First-principles data

monoclinic NaSbS₂ (C2/c), (0 0 1)-oriented surface, 14.2 Å thin film
functional: LDA
electron affinity: 4.20 eV

C1 Ge1 Si2 (Fmm2), (1 0 0)-oriented surface, 3.5 Å thin film
functional: TM
electron affinity: 4.46 eV

HgSe (Pnma), sheet, 2 layers
functional: HLE16
electron affinity: 5.27 eV

SrGeF (R-3m), (11-20) surface, 4.1 Å film
functional: HSE
electron affinity: 2.53 eV

In2Ti2O7 (C2/m), (110) surface, 15.6 Å film
functional: GGA-PBEsol
electron affinity: 4.27 eV

ordered MoS₀.₅Te₁.₅ (C2/m), 2D form, 4 ML
functional: HLE17
electron affinity: 4.90 eV

Ag1 Cl6 Cr1 Tl2 (C2/m), (0 1 0)-oriented surface, 10.3 Å thin film
functional: GGA-PBEsol
electron affinity: 4.98 eV

H1 I1 Sr1, 2D form
functional: HISS
electron affinity: 2.14 eV

Al2B2P3As (P3m1), (11-20) surface, 8.8 Å film
functional: PBEsol+D3
electron affinity: 4.13 eV

Ag1 Au1 Cs2 Te2 (P6̄m2), (112̄0)-oriented surface, 7.1 Å thin film
functional: HSE
electron affinity: 2.23 eV

wolframite-type MgMoO₄ (P2/c), (1 1 0)-oriented surface, 10.9 Å thin film
functional: GGA-PBEsol
electron affinity: 4.65 eV

Br6 Cu2 Sn1, neutral bromine vacancy (VBr) in a sheet, 36 atoms/cell
functional: r2SCAN+D3(BJ)
electron affinity: 5.62 eV